Computed values

| crystal | system | theory | remark | summed Bader partial charge of the atoms supplied by the gas (transition state) [e] | total Bader charge Q of the gas-derived atoms in the adsorbed-product structure [e] |
|---|---|---|---|---|---|
| α-cristobalite SiO2(101) with 4.9 F per nm² | etch step (*O)2SiF2 + CF4(g) → (*O)SiF3 + *OCF3 (CF4 breaking the Si-O back bond; once the site has reacted with 1 HF), 1.63 nm² cell | r2SCAN+rVV10 | charges from the smooth valence density | -0.05 | -0.27 |